Within PBE, HfZr3S8 (P1, No. 1) (ε_[100] = -0.8%, uniaxial) is found to have a longest Zr–X distance (X = first-shell neighbor) of 2.721 Å and a ⟨ε_⊥⟩ of 0.168 %.